According to transition-state theory on r2SCAN+rVV10, the reaction Mg-O + H2 → Mg-H + H-O of one molecule with one Mg-O bond in a-MgSiO3 (site: one bond selected for low TS energy, length: 2.01 Å, attacked Mg neighbours: 4 O, leaving O neighbours: 1 Si + 3 Mg, angles to the bond at O: 88°, 91°, 122°) (remark: not checked against measurements; a learned potential made the glass; other bonds change too; may be several orders of magnitude too high; the search is unsure in glasses with a metal; rough, as the saddle's unstable mode wasn't resolved; a higher saddle may lie on the way; no tunnelling or back reaction) has a log10 of the first-order rate constant in s⁻¹ at 25 °C for a molecule adjacent to the bond of -1.7.

At the transition-state theory on r2SCAN+rVV10 level, the reaction Nb-O + HF → Nb-F + H-O of one molecule with one Nb-O bond in a-Nb2O5 (at a typical 1.9 Å bond making Nb–O–Nb angles of 106° and 131°, target Nb bonded to 6 O, leaving O to 3 Nb) (remark: not checked against measurements; a learned potential made the glass; other bonds change too; may be several orders of magnitude too high; the search is unsure in glasses with a metal; includes the molecule's move from another atom, where it may react more easily; the attacked bond doesn't fully break; no tunnelling or back reaction) shows a log10 of the first-order rate constant in s⁻¹ at 25 °C for a molecule adjacent to the bond of 3.0.

According to transition-state theory on r2SCAN+rVV10, the reaction Si-C + H2S → Si-SH + H-C of one molecule with one Si-C bond in hydrogenated amorphous SiC with 42 atomic percent hydrogen (simulated as Si40C44H60) (one representative site: d(Si–C) = 1.86 Å, attacked Si neighbors 1 H + 3 C, leaving C neighbors 4 Si, ∠Si–C–Si = 95°, 104°, 109° from this bond) (remark: not checked against measurements; the glass is a bond-switching model; may be several orders of magnitude too high; no tunnelling or back reaction) has a log10 of the first-order rate constant in s⁻¹ at 25 °C for a molecule adjacent to the bond of -32.4 and a log10(r/s⁻¹) for the per-bond rate r at 25 °C and an equilibrium gas pressure of 1 bar of -50.2.

At the transition-state theory on r2SCAN+rVV10 level, the reaction Si-O + NH3 → Si-NH2 + H-O of one molecule with one Si-O bond in a-TiSi2O6 (attack at Si with 4 O nearest neighbors, breaking a typical 1.6 Å bond to O, which has 1 Si and 2 Ti neighbors and bond angles of 100° and 151° with that bond) (remark: not checked against measurements; a learned potential made the glass; other bonds change too; may be several orders of magnitude too high; the search is unsure in glasses with a metal; includes the molecule's move from another atom, where it may react more easily; the attacked bond doesn't fully break; no tunnelling or back reaction) shows a log10 of the first-order rate constant in s⁻¹ at 25 °C for a molecule adjacent to the bond of -20.6.

According to BEEF-vdW + harmonic transition-state theory on rescaled rev-vdW-DF2 geometries and vibrations, outward hopping of atomic C at the Ru(10-11) facet (carbon at 1.5 atoms per nm², moving from its lowest energy minimum at depths of 2.15 to 4.3 Å to its lowest at depths up to 2.15 Å) (remark: the same calculation in rev-vdW-DF2 missed its lab check) has a log10 k (k in s⁻¹) at 200 °C of -3.1, a log10 k (k in s⁻¹) at 300 °C of -0.3 and a log10 k (k in s⁻¹) at 400 °C of 1.7.

At the r2SCAN+rVV10 + harmonic transition-state theory on rescaled rev-vdW-DF2 geometries and vibrations level, penetration of atomic nitrogen into the silicon-terminated (021) surface of ZrSi2 (axes c < a < b, the most weakly bound atom of an adsorbed layer of 9.8 N atoms/nm² (6 per cell), with the others left on the surface, from its most stable site up to 2.58 Å deep to that 2.58 to 5.16 Å deep) (remark: not checked against measurements; the layer reconstructs the surface, and other reconstructions may be lower; metastable, as a structure with one of the layer's atoms under the surface lies lower) shows a log10 k (k in s⁻¹) at 200 °C of -13.3, a log10 k (k in s⁻¹) at 300 °C of -8.7 and a log10 k (k in s⁻¹) at 400 °C of -5.5.

At the rev-vdW-DF2 + harmonic transition-state theory level, inward diffusion of F at the Ni/Si-terminated NiSi(111) surface (axes b < a < c, 1.3 F atoms/nm², from its most stable site on the surface to that up to 2.15 Å deep) (remark: not checked against measurements; a whole plane shifted sideways, so it may depend on the slab's size; the saddle leads to a state with a displaced host atom) shows a log10 k (k in s⁻¹) at 200 °C of -25.9, a log10 k (k in s⁻¹) at 300 °C of -19.1 and a log10 k (k in s⁻¹) at 400 °C of -14.2.

At the r2SCAN+rVV10 + harmonic transition-state theory on rescaled rev-vdW-DF2 geometries and vibrations level, inward H transport at the spin-polarized, ferromagnetic Co(0001) surface (adsorbed hydrogen at 14.7 atoms/nm² (7 per cell), the least strongly bound atom entering from its preferred surface site to the preferred site 0–2.15 Å deep, co-adsorbates left on the surface, classical over-barrier hopping without tunneling) (remark: not checked against measurements; the saddle leads to a state with another adatom moved) shows a log10 k (k in s⁻¹) at 200 °C of 3.4, a log10 k (k in s⁻¹) at 300 °C of 5.1 and a log10 k (k in s⁻¹) at 400 °C of 6.3.

At the transition-state theory on r2SCAN+rVV10 level, the reaction La-O + H2 → La-H + H-O of one molecule with one La-O bond in a-LaAlO3 (for one 2.79 Å bond chosen for a low-energy transition state, attacked La bonded to 6 O, leaving O bonded to 4 La at 87°, 127° and 130° to that bond) (remark: not checked against measurements; a learned potential made the glass; may be several orders of magnitude too high; the search is unsure in glasses with a metal; the attacked bond doesn't fully break; no tunnelling or back reaction) shows a log10 of the first-order rate constant in s⁻¹ at 25 °C for a molecule adjacent to the bond of 6.6 and a log10(r/s⁻¹) for the per-bond rate r at 25 °C and an equilibrium gas pressure of 1 bar of 0.4.

At the transition-state theory on r2SCAN+rVV10 level, the reaction Si-O + HBr → Si-Br + H-O of one molecule with one Si-O bond in SiOₓ (amorphous, x = 1.75, cell formula Si40O70) (one bond chosen as representative, 1.62 Å long, coordination 4 O at the attacked Si and 2 Si at the leaving O, angle at that O 127°) (remark: not checked against measurements; the glass is a bond-switching model; may be several orders of magnitude too high; rough, as the saddle's unstable mode wasn't resolved; the attacked bond doesn't fully break; no tunnelling or back reaction) shows a log10 of the first-order rate constant in s⁻¹ at 25 °C for a molecule adjacent to the bond of -19.1 and a log10(r/s⁻¹) for the per-bond rate r at 25 °C and an equilibrium gas pressure of 1 bar of -24.6.

According to transition-state theory on r2SCAN+rVV10, the reaction Si-CH3 + HBr → Si-Br + CH4 of one molecule with one Si-CH3 bond in organosilicate glass (SiCOH) with one methyl group to each Si (modelled as Si22C22O33H66) (at one 1.84 Å bond picked for a low transition state, with the attacked Si bonded to 3 O and 1 C, and the leaving C to 3 H and 1 Si at angles of 111°, 111° and 112° to the bond) (remark: not checked against measurements; the glass is a bond-switching model; may be several orders of magnitude too high; no tunnelling or back reaction) has a log10 of the first-order rate constant in s⁻¹ at 25 °C for a molecule adjacent to the bond of -13.5 and a log10(r/s⁻¹) for the per-bond rate r at 25 °C and an equilibrium gas pressure of 1 bar of -13.7.

According to BEEF-vdW + harmonic transition-state theory on rescaled rev-vdW-DF2 geometries and vibrations, outward B diffusion at NiAl(100) (Al-terminated) (from the preferred subsurface site in the top 2.15 Å to the preferred adsorption site, at 1.5 B atoms per nm²) (remark: not checked against measurements; a host atom moved far off its site; metastable, as a structure with a displaced host atom lies lower; the saddle leads to a state with a displaced host atom) has a log10 k (k in s⁻¹) at 200 °C of 9.3, a log10 k (k in s⁻¹) at 300 °C of 10.0 and a log10 k (k in s⁻¹) at 400 °C of 10.4.

According to transition-state theory on r2SCAN+rVV10, the reaction Si-O + H2 → Si-H + H-O of one molecule with one Si-O bond in amorphous Al2SiO5 (at one 1.57 Å bond picked for a low transition state, with the attacked Si bonded to 4 O, and the leaving O to 1 Si and 1 Al at an angle of 121° to the bond) (remark: not checked against measurements; a learned potential made the glass; other bonds change too; the search is unsure in glasses with a metal; the attacked bond doesn't fully break; no tunnelling or back reaction) has a log10 of the first-order rate constant in s⁻¹ at 400 °C for a molecule adjacent to the bond of 0.5, a log10(r/s⁻¹) for the per-bond rate r at 400 °C and an equilibrium gas pressure of 1 bar of -6.8, a log10 of the first-order rate constant in s⁻¹ at 900 °C for a molecule adjacent to the bond of 5.3 and a log10(r/s⁻¹) for the per-bond rate r at 900 °C and an equilibrium gas pressure of 1 bar of -1.3.

According to RPBE + harmonic transition-state theory on rescaled rev-vdW-DF2 geometries and vibrations, boron outdiffusion at silicon-terminated tetragonal WSi2(112) (from the preferred subsurface site in the top 2.15 Å to the preferred adsorption site, at 1.2 B atoms per nm²) (remark: not checked against measurements) has a log10 k (k in s⁻¹) at 200 °C of 6.0, a log10 k (k in s⁻¹) at 300 °C of 7.3 and a log10 k (k in s⁻¹) at 400 °C of 8.2.

At the r2SCAN+rVV10 + harmonic transition-state theory on rescaled rev-vdW-DF2 geometries and vibrations level, outward diffusion of S at the Si-terminated TaSi2(10-12) surface (1.0 S atoms/nm², from its most stable site up to 2.15 Å deep to that on the surface) (remark: not checked against measurements; a host atom moved far off its site; metastable, as a structure with a displaced host atom lies over 1 eV lower; a lower route may have been missed) shows a log10 k (k in s⁻¹) at 200 °C of 6.0, a log10 k (k in s⁻¹) at 300 °C of 7.2 and a log10 k (k in s⁻¹) at 400 °C of 8.1.

At the rev-vdW-DF2 + harmonic transition-state theory level, migration of atomic sulfur into the Ir(211) stepped surface (S at 1.4 at./nm², from its strongest binding site on the surface to its strongest within 2.15 Å below it) (remark: not checked against measurements; the saddle leads to a state with a displaced host atom) shows a log10 k (k in s⁻¹) at 200 °C of -31.7, a log10 k (k in s⁻¹) at 300 °C of -23.9 and a log10 k (k in s⁻¹) at 400 °C of -18.5.

According to rev-vdW-DF2 + harmonic transition-state theory, penetration of atomic sulfur into the aluminum-terminated (110) surface of Al3Ti (sulfur at 1.4 atoms/nm², surface-to-subsurface, from the lowest-energy surface site to the lowest-energy site 2.15–5 Å deep) (remark: not checked against measurements; the saddle leads to a state with a displaced host atom) has a log10 k (k in s⁻¹) at 200 °C of -36.9, a log10 k (k in s⁻¹) at 300 °C of -28.2 and a log10 k (k in s⁻¹) at 400 °C of -22.2.

According to RPBE + harmonic transition-state theory on rescaled rev-vdW-DF2 geometries and vibrations, penetration of atomic hydrogen into the scandium-terminated (010) surface of ScSi (axes c < a < b, the most weakly bound atom of an adsorbed layer of 10.3 H atoms/nm² (6 per cell), with the others left on the surface, from its most stable site on the surface to that up to 2.15 Å deep, no tunneling) (remark: not checked against measurements) has a log10 k (k in s⁻¹) at 200 °C of 2.5, a log10 k (k in s⁻¹) at 300 °C of 4.4 and a log10 k (k in s⁻¹) at 400 °C of 5.7.

According to RPBE + harmonic transition-state theory on rescaled rev-vdW-DF2 geometries and vibrations, H diffusion into the Al-terminated θ-CuAl2(001) surface (from the most stable absorbed state of H at depth ≤ 2.15 Å to that at depth 2.15–5 Å, at 1.4 atoms/nm², tunneling ignored) (remark: not checked against measurements) has a log10 k (k in s⁻¹) at 200 °C of 10.7, a log10 k (k in s⁻¹) at 300 °C of 11.2 and a log10 k (k in s⁻¹) at 400 °C of 11.5.

According to transition-state theory on r2SCAN+rVV10, the reaction Si-O + CH3OH → Si-OCH3 + H-O of one molecule with one Si-O bond in phosphosilicate glass with one P to eight Si (modelled as Si32P4O74) (at one 1.61 Å bond picked as typical, with the attacked Si bonded to 4 O, and the leaving O to 2 Si at an angle of 162° to the bond) (remark: not checked against measurements; the glass is a bond-switching model; may be several orders of magnitude too high; no tunnelling or back reaction) has a log10 of the first-order rate constant in s⁻¹ at 25 °C for a molecule adjacent to the bond of -22.7 and a log10(r/s⁻¹) for the per-bond rate r at 25 °C and an equilibrium gas pressure of 1 bar of -22.9.

According to transition-state theory on r2SCAN+rVV10, the reaction Si-O + NH3 → Si-NH2 + H-O of one molecule with one Si-O bond in a-Y2Si2O7 (at one 1.61 Å bond between the attacked Si (bonded to 4 O) and the leaving O (bonded to 1 Si and 2 Y, at 88° and 141° to the bond), selected for its low transition state) (remark: not checked against measurements; a learned potential made the glass; other bonds change too; may be several orders of magnitude too high; the search is unsure in glasses with a metal; the highest of 2 saddles; includes the molecule's move from another atom, where it may react more easily; the attacked bond doesn't fully break; no tunnelling or back reaction) has a log10 of the first-order rate constant in s⁻¹ at 25 °C for a molecule adjacent to the bond of -5.4.

At the BEEF-vdW + harmonic transition-state theory on rescaled rev-vdW-DF2 geometries and vibrations level, outward hopping of atomic O at the Cu(100) facet (O_sub → O_ads between lowest-energy sites, starting depth ≤ 2.15 Å, weakest-bound of 3 adatoms per cell (5.1 nm⁻²), the rest coadsorbed) (remark: not checked against measurements) shows a log10 k (k in s⁻¹) at 200 °C of 8.5, a log10 k (k in s⁻¹) at 300 °C of 9.2 and a log10 k (k in s⁻¹) at 400 °C of 9.8.

According to rev-vdW-DF2 + harmonic transition-state theory, S in-diffusion at the Si-terminated (10-11) surface of hexagonal MoSi2 (S at 1.4 at./nm², from its strongest binding site on the surface to its strongest within 2.15 Å below it) (remark: not checked against measurements; the saddle leads to a state with a displaced host atom) has a log10 k (k in s⁻¹) at 200 °C of -42.6, a log10 k (k in s⁻¹) at 300 °C of -32.9 and a log10 k (k in s⁻¹) at 400 °C of -26.2.

At the transition-state theory on r2SCAN+rVV10 level, the reaction Ge-Se + HF → Ge-F + H-Se of one molecule with one Ge-Se bond in amorphous GeSe (at one 2.37 Å bond picked as typical, with the attacked Ge bonded to 2 Se and 2 Ge, and the leaving Se to 2 Ge at an angle of 107° to the bond) (remark: not checked against measurements; a learned potential made the glass; other bonds change too; may be several orders of magnitude too high; no tunnelling or back reaction) shows a log10 of the first-order rate constant in s⁻¹ at 25 °C for a molecule adjacent to the bond of 0.1 and a log10(r/s⁻¹) for the per-bond rate r at 25 °C and an equilibrium gas pressure of 1 bar of -11.7.

At the transition-state theory on r2SCAN+rVV10 level, the reaction Ge-O + NH3 → Ge-NH2 + H-O of one molecule with one Ge-O bond in a-GeO2 (one typical bond, r = 1.76 Å, attacked Ge (O at 1.74, 1.75, 1.76 and 1.77 Å), leaving O (2 Ge, 126° to the bond)) (remark: not checked against measurements; a learned potential made the glass; other bonds change too; may be several orders of magnitude too high; the highest of 2 saddles; includes the molecule's move from another atom, where it may react more easily; rough, as the saddle's unstable mode wasn't resolved; the attacked bond doesn't fully break; a higher saddle may lie on the way; no tunnelling or back reaction) shows a log10 of the first-order rate constant in s⁻¹ at 25 °C for a molecule adjacent to the bond of -17.1.

According to RPBE + harmonic transition-state theory on rescaled rev-vdW-DF2 geometries and vibrations, outward diffusion of F at the Si/Ti-terminated C54-TiSi2(131) surface (axes a < b < c, the most weakly bound atom of an adsorbed layer of 9.5 F atoms/nm² (7 per cell), with the others left on the surface, from its most stable site up to 2.15 Å deep to that on the surface) (remark: not checked against measurements; metastable, as a structure with a displaced host atom lies over 1 eV lower; rough, as the saddle is mainly a motion of other atoms; the saddle leads to a state with another adatom moved) has a log10 k (k in s⁻¹) at 200 °C of 12.9, a log10 k (k in s⁻¹) at 300 °C of 12.9 and a log10 k (k in s⁻¹) at 400 °C of 12.9.

At the r2SCAN+rVV10 + harmonic transition-state theory on rescaled rev-vdW-DF2 geometries and vibrations level, F migration toward the interior of CoAl at its Al/Co-terminated (110) facet (initial state: most stable surface site, final state: most stable subsurface site down to 2.15 Å, moving atom: the most weakly adsorbed of 3 F per cell (4.4 nm⁻²), others remain adsorbed) (remark: not checked against measurements; the slab may have a lower magnetic state) shows a log10 k (k in s⁻¹) at 200 °C of -40.0, a log10 k (k in s⁻¹) at 300 °C of -30.8 and a log10 k (k in s⁻¹) at 400 °C of -24.4.

At the transition-state theory on r2SCAN+rVV10 level, the reaction Si-C + CH3OH → Si-OCH3 + H-C of one molecule with one Si-C bond in amorphous SiBCN with 8% H (modelled as Si28B24N54C8H10) (at one 1.81 Å bond picked as typical, with the attacked Si bonded to 2 N and 2 C, and the leaving C to 2 B and 2 Si at angles of 81°, 104° and 132° to the bond) (remark: not checked against measurements; the glass is a bond-switching model; other bonds change too; this glass's gap and easiest reactions may be those of defects; rough, as the saddle's unstable mode wasn't resolved; the attacked bond doesn't fully break; no tunnelling or back reaction) shows a log10 of the first-order rate constant in s⁻¹ at 400 °C for a molecule adjacent to the bond of -9.2, a log10(r/s⁻¹) for the per-bond rate r at 400 °C and an equilibrium gas pressure of 1 bar of -11.6, a log10 of the first-order rate constant in s⁻¹ at 900 °C for a molecule adjacent to the bond of -0.2 and a log10(r/s⁻¹) for the per-bond rate r at 900 °C and an equilibrium gas pressure of 1 bar of -4.9.

At the transition-state theory on r2SCAN+rVV10 level, the reaction Si-O + H2S → Si-SH + H-O of one molecule with one Si-O bond in amorphous La2Si2O7 (at one 1.66 Å bond picked as typical, with the attacked Si bonded to 4 O, and the leaving O to 2 Si at an angle of 118° to the bond) (remark: not checked against measurements; a learned potential made the glass; other bonds change too; may be several orders of magnitude too high; the search is unsure in glasses with a metal; the highest of 2 saddles; includes the molecule's move from another atom, where it may react more easily; rough, as the saddle's unstable mode wasn't resolved; a higher saddle may lie on the way; no tunnelling or back reaction) shows a log10 of the first-order rate constant in s⁻¹ at 25 °C for a molecule adjacent to the bond of -4.8.

According to transition-state theory on r2SCAN+rVV10, the reaction Se-Se + H2O → Se-OH + H-Se of one molecule with one Se-Se bond in a-As2Se3 (at one 2.46 Å bond picked for a low transition state, with the attacked Se bonded to 1 As and 1 Se, and the leaving Se to 1 As and 1 Se at an angle of 80° to the bond) (remark: not checked against measurements; a learned potential made the glass; may be several orders of magnitude too high; no tunnelling or back reaction) has a log10 of the first-order rate constant in s⁻¹ at 25 °C for a molecule adjacent to the bond of -9.6 and a log10(r/s⁻¹) for the per-bond rate r at 25 °C and an equilibrium gas pressure of 1 bar of -13.5.